Calculated properties

1. sphalerite-type cadmium selenide, Mn-for-Cd substitution (MnCd), 25% Mn substitution: MS2 net spin moment of the cell 5 μB, largest spin moment on one atom 4.233 μB
2. delafossite copper indium oxide (R-3m), N-for-O substitution (NO), sublattice concentration 1/14: DFT (PBE) net spin moment of the cell 0.999 μB, largest spin moment on one atom 0.189 μB